First-principles data

Q: What does r²SCAN give for Ta2W2Mo3 (C2/m) (-2.4% biaxial strain in the (001) plane)?
A: The average volume per atom is 16 A^3/atom.

Task: estimate the r²SCAN result for TaSbO₅ (Pm, #6) (-1.5% isotropic strain within the (001) plane).
Answer: computed band-gap energy 2.2 eV

Q: What does LDA give for Sn₂V₂S₇Se (P3m1, #156)?
A: The magnetic moment per atom is 0.2 μB/atom.

Q: What does r²SCAN give for RbZn₄As₃ (rubidium zinc arsenide) (P4/mmm, #123) (+1.5% biaxial (001) strain at constant perpendicular cell length) (remark: doubtful: the k-mesh, or the interpolation on it, may be too coarse)?
A: The lowest optical-branch frequency at the BZ center (negative for an imaginary mode) is -93.01 cm-1.

Task: estimate the TPSS result for Au2CuSn3 (P63/mmc).
Answer: computed band-gap energy 0.0 eV

Task: estimate the PBE result for InScO₃ (indium scandium oxide) (R32, #155).
Answer: theoretical density 5.477 g/cc, average nearest-neighbor distance 2.115 Å, a-axis length 5.459 Å, c-axis length 14.65 Å and avg. NN distance at the Sc site (6 neighbors) 2.148 Å

Q: What does PET-OMat-S (machine-learned potential) give for AuVTe₂ (gold vanadium telluride) (P3̄m1, #164) (remark: not the ground state)?
A: The stiffness matrix element C11 is 104.2 GPa, the stiffness matrix element C12 is 68.64 GPa, the stiffness matrix element C13 is 53.20 GPa, the stiffness matrix element C33 is 101.5 GPa, the stiffness matrix element C44 is -0.43 GPa and the frequency of the highest optical mode at Γ in the computed cell is 178.9 cm-1.

Task: estimate the PET-MAD-S 1.6 (machine-learned potential) result for LiAlF₄ (lithium aluminum fluoride) (P4̄3m, #215).
Answer: Voigt–Reuss–Hill shear modulus 23.46 GPa, VRH-averaged elastic modulus E 60.52 GPa, stiffness matrix element C11 63.47 GPa, stiffness matrix element C12 40.20 GPa, stiffness matrix element C44 37.39 GPa and Poisson's ratio (Hill) 0.290

Q: What does LDA give for Ti₄CN₃ (C2/m, #12)?
A: The N(E) within ~0.2 eV of E_F is 0.364 states/eV per atom.

Q: What does PBE+SOC give for the Li-Ir-Zn compound LiIrZn₂ (Fm3̄m, #225)?
A: The N(E) within ~0.2 eV of E_F is 0.312 states/eV per atom and the ⟨v_F⟩ is 7.750 10⁵ m/s.

Q: What does PBE give for BaMgTi₂O₆ (barium magnesium titanium oxide) (Pmm2, #25)?
A: The average volume per atom is 14 A^3/atom.

Q: What does PET-OMat-S (machine-learned potential) give for L10 FeNi (P4/mmm) (+1% biaxial strain in the (001) plane)?
A: The energy relative to the unstrained structure is 1.377 meV atom⁻¹ and the avg. in-plane stress (+ = tension) is 1.949 GPa.